First-principles data

## Si: silicon with 3 As added and 2 Si removed, in charge state +2, structure 1d38f5
PBEsol results
net change in energy since the start: -0.42 eV

## HfO2: the (−111) surface of monoclinic HfO2 with 3 F and 3 H added, structure e55a5e
PBEsol results
net change in energy since the start: -0.36 eV

## Ge: germanium with 1 B, 1 Sn and 2 H added, and 3 Ge removed, in charge state −1, structure 504d90
PBEsol results
net change in energy since the start: -0.44 eV

## GaN: the GaN(10−10) surface with 4 Mg added and 3 Ga removed, structure 040ab9
PBEsol results
net change in energy since the start: -1.21 eV

## ZrO2: monoclinic ZrO2 with 2 Al and 1 Cl added, and 2 Zr removed, in charge state −1, structure ad2f40
PBEsol results
net change in energy since the start: -0.84 eV